First-principles data

According to TPSS, Ti2CN (Pmm2, #25) (remark: doubtful: it includes the strain energy of another functional's geometry) has an energy relative to the ordered Pmmm structure of -10.31 meV/atom.
According to SevenNet-l3i5 (machine-learned potential), Mg3CdF8 (Cmcm, #63) has an energy relative to the ordered Pmmm structure of -20.40 meV/atom.
At the optB88-vdW level, IrNi2Cu (I4/mmm, #139) (remark: doubtful: it includes the strain energy of another functional's geometry) shows an energy relative to the ordered Pmmm structure of -7.452 meV/atom.
At the SevenNet-0 (machine-learned potential) level, Ca6As2Cl3Br3 (P4mm, #99) shows an energy relative to the ordered Pmmm structure of -3.040 meV/atom.
According to PBE, GeHf3O8 (Amm2) has an energy relative to the ordered Pmmm structure of -3.764 meV/atom.
At the PBEsol level, SnPb3SSe2Te (Pmm2, #25) shows an energy relative to the ordered Pmmm structure of 5.658 meV/atom.
According to PBE, MnCo2NiAl4 (Pmmm) (P4/mmm order) (remark: doubtful: it includes the strain energy of another functional's geometry) has an energy relative to the ordered Pmmm structure of 9.368 meV/atom.
According to LDA, Ti2NbN3 (Pmmn, #59) (remark: doubtful: it includes the strain energy of another functional's geometry) has an energy relative to the ordered Pmmm structure of -3.295 meV/atom.
At the r²SCAN level, NaRb3H4 (C2, #5) shows an energy relative to the ordered Pmmm structure of -8.047 meV/atom.
At the PBEsol level, Sc2In3AlN6 (Fmmm, #69) (Fmmm ordering, 50% unlike pairs) (remark: doubtful: it includes the strain energy of another functional's geometry) shows an energy relative to the ordered Pmmm structure of -6.099 meV/atom.
According to HSE06, CsCdI2Br (C2, #5) (remark: doubtful: it includes the strain energy of another functional's geometry) has an energy relative to the ordered Pmmm structure of 8.511 meV/atom.
According to r²SCAN, Sc3GaN4 (C2/c, #15) has an energy relative to the ordered Pmmm structure of 1.675 meV/atom.
According to revTPSS, Ta2CN (Pmmn, #59) (remark: doubtful: it includes the strain energy of another functional's geometry) has an energy relative to the ordered Pmmm structure of 11.27 meV/atom.
At the r²SCAN level, ZrGe2SiO8 (P2/m, #10) shows an energy relative to the ordered Pmmm structure of -25.56 meV/atom.
According to SevenNet-l3i5 (machine-learned potential), Sc3InN4 (Fmmm, #69) has an energy relative to the ordered Pmmm structure of 6.138 meV/atom.
At the PBEsol level, ScIn2AlN4 (C2, #5) (remark: doubtful: it includes the strain energy of another functional's geometry) shows an energy relative to the ordered Pmmm structure of -26.93 meV/atom.